[HISS] O2 as a molecular interstitial in an amorphous InGaZnO4 model obtained by cooling at 3 K ps⁻¹ (remark: a learned potential made the glass; not checked against measurements; it may sooner change its charge at most sites; a lower hop is often missed; one hop doesn't show how mobile it is; the sites that gave a value needn't be typical): standard deviation of the lowest single-hop O2 migration barrier over void-adjacent sites in charge state 0 = 0.87 eV
[HISS] Al_Si point defect near the SiO2/Si(001) interface, Si side of interface 1, d = 3.6 Å (remark: one site in one model; the same calculation in HSE06 missed its lab check): Et − Ev (0/-1), Si = 0.17 eV
[PBE0-D3(BJ)/SMD//B3LYP-D4] wet-chemical Ge-Si bond oxidation in SiGe (GeH(SiH3)(OH)-SiH3 cluster) by aqueous H2O2 containing HCl, 3 extra explicit H2O, preassociated etchant at 1 mol/L, multistep oxidation (remark: this method missed its lab check): Gibbs free energy of association of the separated reactants into the reactant complex at 25 °C = 7.8 kJ/mol, relative Gibbs free energy of TS1 (Si-O bond forming and 2 H transfers, 25 °C, separated reactants set to zero) = 74.9 kJ/mol, relative Gibbs free energy of Int1 (bond unbroken, 25 °C, separated reactants = 0) = 63.6 kJ/mol, relative free energy of TS2 at 25 °C (Ge-Si cleavage, separated reactants taken as zero) = 88.6 kJ/mol, G_IM2 − ΣG(isolated reactants) at 25 °C (bond-cleaved intermediate with the vacated site unoccupied) = 57.5 kJ/mol, Gibbs energy of the third transition state relative to the separated reactants (Ge-O forms, O-O breaks and H transfer, 25 °C) = 88.2 kJ/mol
[hybrid DFT (HSE06)] gallium dangling bond bonded to three N with Ge substituted for the gallium atom, near the interface of Si3N4 on the polar faces of GaN, Si3N4/GaN interface 1, gallium-polar (0001) orientation of the GaN, 0.6 Å into the GaN (remark: one site in one model; this method missed its lab check): A_iso(73Ge) of the atom with the highest spin population, q = +1 = -368.0 MHz
[DFT (PBEsol)] β-Si3N4(0001) covered with NH2 (6.0 nm⁻²) and NH (6.0 nm⁻²), band of the rock of NH2 bonded to Si (5 modes per cell) at the reacting site before the step N-H* + Hf(NMe2)4 → N-Hf(NMe2)3* + HNMe2, lateral cell size 1.5 nm² (remark: not checked against measurements; rough, from few k-points): infrared band strength per cell, summed over the two in-plane axes = 720 km/mol
[LDA on r2SCAN+rVV10 geometries] slab model of the tetragonal ZrO2 (101) surface (P42/nmc, free-standing, 6 cation layers), surface co-doped with 1 La for Zr and 1 F for O per 45 Å² cell (outermost cation layer), clean, cell for indices 3.6 × 3.6 × 5.2 Å (remark: not checked against measurements): La doping energy relative to hexagonal La2O3 and HF as reactants and monoclinic ZrO2 and H2O as products = -2.910 eV per La, vacuum-level step change ΔΔE_vac (doped minus undoped, dopant side minus opposite side) = -0.41 eV
[r2SCAN+rVV10] amorphous SiOCN with 11% H (modelled as Si40O40N18C10H14), reaction Si-O + CH3OH → Si-OCH3 + H-O of one molecule with one Si-O bond, at one 1.63 Å bond picked for a low transition state, with the attacked Si bonded to 4 O, and the leaving O to 2 Si at an angle of 144° to the bond, before the molecule comes (remark: the glass is a bond-switching model): net Bader charge of the silicon atom under attack = 3.26 e, Bader charge of the leaving oxygen = -1.63 e
[r2SCAN ΔSCF on r2SCAN+rVV10 geometries] hydroxylated anatase TiO2(001) at a terminal OH coverage of 4.7 nm⁻², C atom (bonded to H and 2 C; one of 5 alike) of intact adsorbed aniline, adsorption density 0.78 nm⁻² (remark: not checked against measurements; the real surface's full reconstruction is left out): C 1s core-level shift (CLS) vs. C bonded to H and 2 C in gas-phase aniline, averaged over 5 such atoms = 0.00 eV, initial-state part of the C 1s shift (relative to C bonded to H and 2 C in gaseous aniline, a mean over 5 such atoms) = 1.19 eV, final-state (screening) part of the C 1s shift (relative to C bonded to H and 2 C in gaseous aniline, a mean over 5 such atoms) = -1.19 eV